| formula | case | method | remark | contrib. of named motion to band [%] |
|---|---|---|---|---|
| a-SiO2 terminated by OH at an areal density of 4.1 nm⁻² | band of the bend of OH bonded to Si (mixed with the Si-O stretch of OH bonded to Si; motion of the slab's own bonds; the 4th highest in wavenumber of 4 such; one mode per cell) at the reacting site before the step O-H* + Hf(NEtMe)4 → O-Hf(NEtMe)3* + HNEtMe, 1.5 nm² surface cell | r²SCAN+rVV10 | one small patch, and a learned potential made the glass; less sure, as it couples to atoms that were held | 61 |